Relaxed structures from a DFT study of an O vacancy near the interface of orthorhombic Hf0.5Zr0.5O2(100) on amorphous Al2O3

They can include metastable forms and reference structures, such as a clean host or a free molecule. Learned potentials proposed many of the starting structures, and made any amorphous part.

A periodic cell (Al108Hf50O361Zr50, charge -2), relaxed in HSE06:
569
Lattice="11.3553 11.343 0 -11.2586 11.343 0 0 0 24.4208" pbc="T T T"
O -7.688 8.183 0.121
O 3.631 8.178 0.139
O -3.76 8.666 0.095
O 7.543 8.684 0.102
O -6.824 10.785 0.096
O 4.478 10.781 0.094
O -5.056 12.955 0.12
O 6.253 12.951 0.096
O -4.149 15.316 0.096
O 7.164 15.323 0.06
O 1.391 3.407 0.175
O -2.669 6.109 0.176
O 1.432 14.737 0.167
O 4.75 15.844 0.224
O -2.629 17.453 0.166
O -6.546 15.862 0.28
O -1.228 10.069 0.396
O 10.086 10.08 0.384
O -0.165 6.466 0.514
O -9.492 11.006 0.509
O 1.809 10.995 0.515
O -2.305 13.533 0.475
O 9.004 13.537 0.462
O -0.115 17.799 0.497
Zr -4.905 11.131 0.966
Zr 6.412 11.127 0.958
Zr 4.154 6.406 1.101
Zr -9.34 12.998 1.146
Zr 1.961 12.985 1.14
Zr 4.199 17.735 1.057
Zr -2.434 4.258 1.157
Zr -2.379 15.612 1.152
Zr -0.15 19.655 1.221
Zr -0.189 8.31 1.258
Hf 1.085 5.083 1.437
Hf 1.136 16.415 1.419
Hf -3.746 7.222 1.509
Hf -8.06 9.746 1.472
Hf 3.252 9.745 1.482
Hf -5.714 14.4 1.51
Hf 5.59 14.398 1.464
Hf -3.694 18.587 1.526
Hf -1.393 11.963 1.555
Hf 9.919 11.97 1.552
O -7.475 13.203 1.815
O 3.827 13.189 1.795
O 8.157 10.996 1.933
O -3.155 10.966 1.96
O -0.652 4.072 2.073
O 1.552 8.627 2.093
O -0.606 15.407 2.081
O 1.59 19.974 2.069
O -5.379 6.201 2.236
O -1.817 19.287 2.347
O 5.895 6.31 2.382
O -1.861 7.94 2.419
O 0.422 1.165 2.483
O 2.802 5.674 2.546
O -6.218 10.237 2.467
O 5.09 10.241 2.463
O 0.461 12.493 2.482
O 2.859 16.991 2.511
O -3.941 14.784 2.599
O 7.357 14.78 2.554
O -7.449 8.021 2.741
O -5.205 12.584 2.723
O 6.103 12.587 2.703
O 1.625 3.433 2.796
O -2.94 5.685 2.799
O 3.867 8.026 2.777
O 1.672 14.757 2.79
O -2.887 17.031 2.781
O -0.755 10.303 2.877
O -0.71 21.666 2.876
O 0.377 6.458 3.083
O -4.208 8.564 3.098
O 7.113 8.608 3.073
O -8.655 10.977 3.107
O 2.648 10.984 3.105
O 0.452 17.783 3.061
O -1.863 13.124 3.204
O 9.452 13.164 3.182
O 4.934 15.31 3.212
O -6.36 15.361 3.242
Zr -2.514 9.667 3.719
Zr 8.8 9.661 3.739
Zr -6.912 11.997 3.75
Zr 4.406 11.992 3.728
Zr -0.15 2.905 3.785
Zr 2.138 7.434 3.837
Zr -0.111 14.238 3.791
Zr 2.164 18.79 3.795
Zr -4.713 5.144 3.868
Zr -4.612 16.499 3.898
Hf -1.415 6.379 4.083
Hf -5.973 8.662 4.099
Hf 5.362 8.669 4.128
Hf -10.503 10.9 4.108
Hf 0.809 10.901 4.105
Hf -3.689 13.193 4.104
Hf 7.624 13.217 4.072
Hf 3.127 15.433 4.115
Hf -1.339 17.708 4.072
Hf 3.071 4.114 4.152
O -3.579 11.129 4.636
O 7.786 11.198 4.614
O -8.077 13.381 4.62
O 3.246 13.376 4.626
O -1.286 4.358 4.66
O -5.838 6.629 4.712
O 0.983 8.879 4.673
O -1.222 15.669 4.679
O 1.056 20.234 4.654
O 5.778 6.724 5.027
O -1.858 19.47 4.95
O 0.16 1.295 5.117
O 2.36 5.833 5.135
O -2.095 8.112 5.083
O -6.609 10.406 5.116
O 4.708 10.397 5.093
O 0.206 12.626 5.118
O 2.485 17.175 5.112
O -4.3 14.891 5.202
O 6.993 14.897 5.182
O -3.071 17.192 5.348
O 1.311 3.549 5.421
O -3.202 5.842 5.387
O -7.726 8.126 5.39
O 3.643 8.088 5.399
O -0.926 10.373 5.442
O -5.444 12.674 5.385
O 5.866 12.658 5.365
O 1.378 14.886 5.417
O 10.399 10.39 5.452
O 6.801 9.002 5.698
O -0.186 6.586 5.815
O -4.675 8.876 5.803
O -9.196 11.111 5.832
O 2.115 11.096 5.818
O -2.407 13.383 5.832
O 8.922 13.414 5.811
O 4.41 15.65 5.835
O -0.076 17.902 5.789
O 4.293 4.292 5.856
Zr -2.547 4.097 6.417
Zr -0.312 8.634 6.413
Zr -4.819 10.931 6.405
Zr 6.546 10.928 6.375
Zr -9.288 13.141 6.412
Zr 2.007 13.12 6.41
Zr -2.55 15.473 6.432
Zr 4.272 17.707 6.411
Zr -0.303 19.949 6.399
Zr 4.395 6.336 6.632
Hf 0.994 5.161 6.729
Hf -3.56 7.43 6.717
Hf -8.078 9.687 6.747
Hf 3.245 9.658 6.727
Hf -1.293 11.962 6.73
Hf 10.046 11.982 6.715
Hf 5.542 14.22 6.747
Hf 1.003 16.474 6.735
Hf -3.938 18.61 6.702
Hf -5.737 14.304 6.77
O -0.724 4.01 7.307
O -5.234 6.271 7.264
O 1.489 8.614 7.312
O -3.006 10.826 7.315
O 8.334 10.903 7.323
O -7.472 13.074 7.302
O 3.83 13.082 7.303
O -0.711 15.355 7.326
O 1.572 19.916 7.299
O 0.465 1.13 7.732
O 5.048 10.183 7.735
O 0.502 12.45 7.718
O 2.78 16.996 7.703
O 2.738 5.649 7.784
O -1.799 7.96 7.765
O -6.274 10.198 7.79
O -3.918 14.665 7.844
O 7.311 14.757 7.753
O -1.66 19.281 7.798
O -2.869 5.678 7.998
O -7.421 7.945 8.015
O -0.679 10.207 8.042
O -5.122 12.48 8.043
O 6.183 12.493 8.038
O -2.916 17.071 7.971
O -0.598 21.572 8.018
O 1.602 3.395 8.06
O 3.753 7.982 8.064
O 1.645 14.722 8.062
O 0.356 6.302 8.446
O 7.251 8.548 8.402
O -4.148 8.521 8.463
O -8.621 10.81 8.497
O 2.685 10.824 8.479
O -1.833 13.062 8.511
O 9.464 13.143 8.478
O -6.379 15.258 8.541
O 4.952 15.334 8.487
O 0.436 17.601 8.468
Zr -0.196 2.868 9.047
Zr -4.684 5.15 9.016
Zr 8.884 9.691 9.023
Zr -6.877 11.931 9.03
Zr 4.438 11.881 9.039
Zr -4.672 16.443 8.992
Zr 2.149 18.713 9.004
Zr 2.071 7.373 9.057
Zr -2.466 9.714 9.08
Zr -0.17 14.205 9.052
Hf 5.426 8.444 9.233
Hf -10.482 10.817 9.299
Hf 0.826 10.817 9.285
Hf -1.416 17.765 9.303
Hf 3.069 4.005 9.391
Hf -1.437 6.392 9.357
Hf -5.934 8.569 9.407
Hf -3.653 13.182 9.429
Hf 7.663 13.172 9.409
Hf 3.147 15.329 9.361
O -5.923 6.529 9.841
O 5.292 6.458 9.777
O 0.915 8.827 9.936
O -8.078 13.295 9.942
O 3.268 13.297 9.945
O 0.999 20.154 9.924
O -1.226 4.376 10.007
O -3.595 11.153 9.989
O 7.748 11.158 9.972
O -1.211 15.703 9.984
O 2.511 17.06 10.24
O 0.201 1.19 10.303
O 2.388 5.715 10.292
O 0.263 12.531 10.294
O 7.083 14.917 10.339
O -2.017 8.119 10.425
O -4.27 14.899 10.402
O -1.957 19.464 10.425
O -6.569 10.322 10.512
O 4.738 10.315 10.479
O -3.195 17.225 10.534
O -3.244 5.876 10.555
O -1.005 10.44 10.641
O 10.336 10.425 10.628
O 1.303 3.465 10.732
O -7.779 8.046 10.677
O 3.488 8.024 10.694
O -5.528 12.668 10.713
O 5.804 12.67 10.695
O 1.359 14.815 10.717
O -4.541 8.883 11.024
O 6.768 8.855 10.954
O -0.187 6.625 11.181
O -9.194 10.916 11.206
O 2.116 10.919 11.188
O -2.352 13.368 11.169
O 8.952 13.368 11.161
O -6.927 15.575 11.248
O 4.419 15.566 11.227
O -0.128 17.961 11.158
Zr -9.379 12.892 11.538
Zr 1.929 12.894 11.521
Zr -2.679 4.148 11.65
Zr 6.514 10.809 11.641
Zr -2.636 15.513 11.642
Zr 4.15 17.604 11.639
Zr -0.199 20.089 11.64
Zr 4.075 6.274 11.655
Zr -0.258 8.765 11.658
Zr -4.802 10.849 11.699
Hf 0.8 5.062 11.881
Hf 0.844 16.405 11.865
Hf -3.393 18.76 11.936
Hf -3.441 7.409 11.966
Hf -7.921 9.531 12.114
Hf 3.405 9.529 12.081
Hf 10.059 11.942 12.157
Hf -1.251 11.956 12.175
Hf 5.383 14.04 12.196
Hf -5.909 14.082 12.189
O 5.89 6.831 12.322
O -5.409 6.826 12.355
O -0.802 15.476 12.65
O -0.855 4.127 12.656
O -2.871 10.679 12.716
O 8.444 10.663 12.688
O 2.391 17.27 12.731
O 2.336 5.923 12.764
O 1.49 8.534 12.8
O -7.836 13.328 12.757
O 3.464 13.321 12.761
O 1.551 19.876 12.796
O 0.381 1.635 12.929
O 0.436 12.989 12.921
O -4.156 14.728 12.976
O 7.141 14.712 12.957
O -2.995 5.7 13.103
O -1.638 8.085 13.139
O -0.193 10.357 13.121
O -2.944 17.051 13.09
O -1.578 19.422 13.127
O -0.147 21.69 13.117
O -6.11 9.789 13.199
O 5.21 9.759 13.174
O 6.149 12.221 13.177
O -5.151 12.252 13.207
O -7.495 7.697 13.444
O 3.808 7.695 13.45
O -3.925 8.25 13.838
O 7.389 8.248 13.815
O -1.881 1.975 13.903
Al -0.343 2.979 13.939
O 1.363 3.864 13.927
Al -5.686 7.795 13.898
Al 5.626 7.806 13.873
O -8.44 10.435 13.905
O 2.878 10.429 13.887
O -1.824 13.32 13.913
Al -0.29 14.332 13.935
O 1.415 15.213 13.925
Al 2.152 18.505 14.048
Al 2.1 7.169 14.059
Al -2.64 9.504 14.081
Al 8.679 9.498 14.058
O 4.452 15.147 14.146
O -6.852 15.153 14.15
Al 2.896 2.901 14.188
Al 1.209 9.911 14.184
Al 2.938 14.243 14.188
Al 1.245 21.252 14.19
Al -3.336 14.07 14.362
Al 7.964 14.066 14.352
O 0.303 6.376 14.493
O 0.358 17.72 14.479
Al -3.63 5.737 14.746
Al -1.137 7.357 14.746
Al -3.58 17.085 14.732
Al -1.086 18.697 14.733
O -5.379 6.079 14.808
O 5.93 6.085 14.792
Al -4.858 11.668 14.833
Al 6.452 11.651 14.805
Al -7.09 9.944 15.004
Al 4.218 9.932 14.99
Al 4.474 5.181 15.208
O 7.787 10.539 15.25
Al 4.517 16.516 15.206
O 1.577 8.43 15.299
O -3.53 10.544 15.271
O 1.632 19.769 15.295
O -3.22 4.133 15.413
Al 0.96 4.96 15.408
O 2.752 5.819 15.38
O -1.281 9.052 15.412
O -3.167 15.486 15.413
Al 1.011 16.309 15.403
O 2.8 17.161 15.366
O -1.224 20.389 15.403
O -6.035 8.52 15.501
O 5.283 8.519 15.488
O -4.248 13.143 15.494
O 7.049 13.131 15.474
O -8.899 13.424 15.547
O -0.508 3.867 15.591
O -10.53 10.968 15.64
O 0.782 10.969 15.636
O 2.408 13.428 15.551
O -0.457 15.22 15.587
O -2.396 6.6 15.739
O -2.342 17.941 15.732
O -6.236 11.314 15.808
O 5.077 11.302 15.791
O -8.06 9.93 16.531
O 3.25 9.925 16.52
Al -9.596 12.235 16.506
Al 1.717 12.232 16.505
Al -0.286 9.959 16.584
Al -0.24 21.297 16.584
Al -1.944 3.984 16.655
Al -1.893 15.341 16.651
Al 8.218 10.299 16.944
O 4.449 4.907 16.966
Al -5.184 8.149 17.004
Al 6.126 8.145 16.993
Al 2.211 8.641 16.953
Al -3.089 10.303 16.963
O 4.488 16.242 16.962
Al 2.259 19.983 16.95
O 1.16 5.224 17.233
Al -3.926 13.333 17.187
Al 7.373 13.32 17.169
O 1.207 16.572 17.229
O -2.231 2.32 17.271
O -3.449 8.63 17.338
O 7.86 8.628 17.327
O -2.174 13.676 17.269
O -4.66 6.462 17.442
O -1.484 10.906 17.442
O 9.819 10.899 17.436
O -4.607 17.805 17.439
Al 2.915 5.665 17.476
Al -6.961 11 17.494
Al 4.351 10.99 17.482
Al 2.961 17.006 17.479
O 0.474 1.383 17.75
Al -2.752 6.877 17.676
O 7.356 11.63 17.749
O 0.53 12.725 17.748
Al -2.704 18.22 17.666
O 3.08 7.383 17.784
O 0.717 9.168 17.816
O -3.94 11.643 17.767
O 3.129 18.724 17.782
O 0.763 20.506 17.814
O -5.958 9.421 17.938
O 5.347 9.409 17.931
O -8.471 11.969 17.856
O 2.84 11.959 17.854
O -4.804 14.578 17.875
O 6.497 14.569 17.856
Al -5.318 16.207 17.924
Al 5.987 16.199 17.909
O -2.318 5.076 17.989
O -2.271 16.423 17.992
Al 10.162 12.541 18.194
Al -1.138 12.553 18.184
O -0.98 7.15 18.266
O -0.937 18.492 18.268
Al 0.209 5.85 18.601
Al 0.253 17.191 18.601
O 5.11 11.645 18.993
O -6.196 11.663 18.996
Al -9.616 12.424 19.173
Al 1.693 12.414 19.173
O 3.101 5.343 19.307
Al 0.042 8.337 19.313
O 3.146 16.682 19.305
Al 0.088 19.678 19.31
O 1.206 6.995 19.497
Al 6.936 11.444 19.464
Al -4.374 11.453 19.476
O 1.253 18.336 19.494
Al -6.313 9.209 19.621
Al 4.993 9.209 19.615
O -3.324 6.802 19.727
O -5.395 16.279 19.695
O 5.908 16.272 19.677
O -3.287 18.145 19.744
O -1.125 2.099 19.764
O 1.67 2.838 19.754
O -0.462 4.723 19.776
Al 3.048 7.239 19.769
O -8.088 9.195 19.843
O 3.217 9.194 19.844
O -1.083 13.433 19.763
O 1.713 14.172 19.751
O -0.417 16.062 19.776
Al 3.096 18.582 19.766
O -6.319 7.47 19.87
O 4.986 7.472 19.884
Al -2.27 5.135 19.962
O -10.781 11.186 19.983
O 0.525 11.181 19.988
O 8.802 11.505 20.037
Al -2.226 16.48 19.967
O -1.475 8.903 20.142
O -2.52 11.499 20.072
O -1.429 20.244 20.145
O -3.192 3.695 20.313
Al 3.041 3.884 20.26
Al -4.999 6.453 20.344
O 4.487 14.174 20.345
O -3.141 15.038 20.329
Al 3.087 15.218 20.25
Al 0.07 3.187 20.409
Al 6.3 6.457 20.375
O -4.919 10.027 20.369
O 6.397 10.018 20.363
Al -6.817 12.425 20.449
Al 4.49 12.415 20.443
O -4.469 12.982 20.37
O 6.843 12.975 20.353
O -6.818 14.185 20.363
Al 0.114 14.523 20.406
O -8.496 11.882 20.504
O 2.811 11.875 20.504
Al -4.988 14.728 20.521
Al 6.317 14.721 20.498
Al -2.677 13.305 20.647
Al 8.633 13.309 20.633
Al -9.251 10.239 20.749
Al -1.069 10.592 20.673
Al 10.241 10.593 20.665
Al 2.054 10.232 20.755
O 0.824 8.935 20.981
O 0.873 20.284 20.97
Al -2.397 7.697 21.155
Al -2.353 19.041 21.158
O -1.984 5.99 21.569
O -1.94 17.335 21.576
O 3.035 7.176 21.827
O 3.084 18.518 21.81
O 2.542 15.638 21.937
O 2.5 4.301 21.95
O -3.567 8.716 22.033
O 7.732 8.704 22.042
O -6.269 11.646 21.975
O 5.039 11.634 21.966
O 0.205 2.759 22.12
O -4.888 6.258 22.081
Al -4.998 10.305 22.124
Al 6.312 10.291 22.119
O 0.248 14.095 22.118
O -4.868 17.602 22.119
O -5.011 14.871 22.329
O 6.291 14.866 22.302
Al 0.272 8.114 22.424
O -8.522 10.097 22.417
O 2.784 10.09 22.423
O -1.013 10.561 22.425
O 10.293 10.57 22.415
O -2.526 13.406 22.411
O 8.785 13.409 22.396
O 0.515 17.706 22.438
Al 0.317 19.464 22.41
O 0.471 6.357 22.456
O -6.012 8.891 22.564
O 5.297 8.885 22.582
Al 2.171 17.249 22.649
Al 2.13 5.908 22.673
Al -7.715 8.554 22.814
Al 3.593 8.553 22.829
Al 1.774 2.985 22.926
O -1.443 7.985 22.89
Al 1.823 14.321 22.919
O -1.394 19.336 22.895
Al -4.71 7.783 23.114
Al 6.597 7.781 23.147
Al -7.631 11.487 23.116
Al 3.681 11.482 23.113
Al -1.244 6.002 23.303
Al -1.198 17.348 23.304
Al -1.13 2.475 23.42
Al -2.465 9.579 23.42
Al 8.841 9.588 23.417
O -3.892 10.866 23.409
O 7.422 10.869 23.391
O 2.766 12.943 23.382
O -8.536 12.953 23.389
Al -1.081 13.812 23.425
Al 7.368 13.847 23.427
Al 6.106 16.33 23.416
Al -3.939 13.844 23.45
Al -5.199 16.329 23.453
O -1.271 4.228 23.779
O 0.81 8.934 23.849
Al 0.238 10.673 23.838
O -1.223 15.567 23.781
O 0.863 20.289 23.828
Al 0.289 22.028 23.828
O -0.178 1.104 24.234
O -0.136 12.438 24.239
O -5.381 6.688 24.335
O 2.438 5.842 24.398
O 5.953 6.683 24.401
O 2.476 17.177 24.372
